DFT results

[DFT (r2SCAN)] orthorhombic B2Fe5Y (Immm, no. 71): magnetic moment per atom = 1.33 Bohr magnetons per atom
[DFT (r2SCAN)] orthorhombic CoGa2Gd (Cmmm, no. 65): magnetic moment per atom = 0.00 Bohr magnetons per atom